{"formula": "tau-manganese aluminum", "sg": "P4/mmm", "xc": "r2SCAN meta-GGA", "shear modulus [GPa]": 83, "Young's modulus [GPa]": 193}
{"formula": "Sr3RuO6", "sg": "R-3", "xc": "r²SCAN+U", "shear modulus [GPa]": 34, "Young's modulus [GPa]": 92}